Computed values

We ran r²SCAN+rVV10 and r²SCAN on AuPS₂ in Pm (remark: signs depend on the cell's orientation) and found that its piezoelectric stress coefficient (e31) is 0.12 C/m², its piezoelectric stress coefficient (e32) is 0.07 C/m², its piezoelectric stress coefficient (e33) is 0.06 C/m² and its piezoelectric stress coefficient (e35) is 0.00 C/m². When BaAsSe2 in C2 is calculated with r²SCAN+rVV10 and r²SCAN (remark: signs depend on the cell's orientation), the piezoelectric stress coefficient (e14) is 0.03 C/m², the piezoelectric stress coefficient (e16) is -0.13 C/m², the piezoelectric stress coefficient (e21) is 0.01 C/m², the piezoelectric stress coefficient (e22) is -0.07 C/m², the piezoelectric stress coefficient (e23) is -0.15 C/m² and the piezoelectric stress coefficient (e25) is 0.09 C/m². We ran r²SCAN+U and HSE06 on Sr₃YCr₂O₈ in P1 (remark: signs depend on the cell's orientation) and found that its piezoelectric stress coefficient (e11) is -0.62 C/m², its piezoelectric stress coefficient (e12) is -0.14 C/m², its piezoelectric stress coefficient (e13) is -0.22 C/m², its piezoelectric stress coefficient (e14) is 0.02 C/m², its piezoelectric stress coefficient (e15) is 0.28 C/m² and its piezoelectric stress coefficient (e16) is -0.02 C/m². We ran r2SCAN on Nb₂Co₂GaSb in I4̄2d (remark: signs depend on the cell's orientation) and found that its piezoelectric stress coefficient (e14) is 1.00 C/m² and its piezoelectric stress coefficient (e36) is 1.03 C/m². We ran r2SCAN on CsAlSiO₄ in Pna2₁ (remark: signs depend on the cell's orientation) and found that its piezoelectric stress coefficient (e15) is -0.14 C/m², its piezoelectric stress coefficient (e24) is -0.08 C/m², its piezoelectric stress coefficient (e31) is 0.03 C/m², its piezoelectric stress coefficient (e32) is -0.37 C/m² and its piezoelectric stress coefficient (e33) is -0.07 C/m². We ran r2SCAN on Cu₂InAlS₄ in I4̄ (remark: signs depend on the cell's orientation) and found that its piezoelectric stress coefficient (e14) is -0.22 C/m², its piezoelectric stress coefficient (e15) is 0.01 C/m², its piezoelectric stress coefficient (e31) is -0.01 C/m² and its piezoelectric stress coefficient (e36) is -0.26 C/m². We ran r2SCAN on RbCa(CO3)F in P-62m (remark: signs depend on the cell's orientation) and found that its piezoelectric stress coefficient (e11) is -0.07 C/m². We ran r2SCAN on LiMgPdSn-type TiFeCoAl (remark: signs depend on the cell's orientation) and found that its piezoelectric stress coefficient (e14) is -0.39 C/m². We ran r²SCAN+U and HSE06 on Zn2MnSbO6 in P1 (remark: signs depend on the cell's orientation) and found that its piezoelectric stress coefficient (e31) is 0.58 C/m², its piezoelectric stress coefficient (e32) is 0.32 C/m², its piezoelectric stress coefficient (e33) is -0.55 C/m², its piezoelectric stress coefficient (e34) is -0.31 C/m², its piezoelectric stress coefficient (e35) is 0.04 C/m² and its piezoelectric stress coefficient (e36) is -0.05 C/m². We ran r²SCAN+rVV10 and r²SCAN on HgCdS₂ in P3m1 (remark: signs depend on the cell's orientation) and found that its piezoelectric stress coefficient (e15) is -0.31 C/m², its piezoelectric stress coefficient (e22) is 0.07 C/m², its piezoelectric stress coefficient (e31) is -0.34 C/m² and its piezoelectric stress coefficient (e33) is 0.58 C/m². We ran r2SCAN on wurtzite-stannite Cu₂MgSiSe₄ (remark: signs depend on the cell's orientation) and found that its piezoelectric stress coefficient (e15) is -0.05 C/m², its piezoelectric stress coefficient (e24) is -0.06 C/m², its piezoelectric stress coefficient (e31) is -0.12 C/m², its piezoelectric stress coefficient (e32) is -0.11 C/m² and its piezoelectric stress coefficient (e33) is 0.23 C/m². When Li3AlSiO5 in Pna21 is calculated with r2SCAN (remark: signs depend on the cell's orientation), the piezoelectric stress coefficient (e15) is -0.20 C/m², the piezoelectric stress coefficient (e24) is -0.24 C/m², the piezoelectric stress coefficient (e31) is -0.36 C/m², the piezoelectric stress coefficient (e32) is -0.35 C/m² and the piezoelectric stress coefficient (e33) is 1.06 C/m².